Crystal  Case  Method  Remark  E − E_Pca2_1 [meV per formula unit]
charge-compensated Mg-doped tetragonal Hf0.25Zr0.75O2 (P42/nmc) with Mg on 6.25% of cation sites and vacancies on 3.12% of O sites  0 GPa, Zr23Hf7Mg2O62 quasirandom supercell, single configuration  r2SCAN meta-GGA  the same calculation in r2SCAN+rVV10 missed its lab check; the tetragonal cell has distorted in this method  -1.3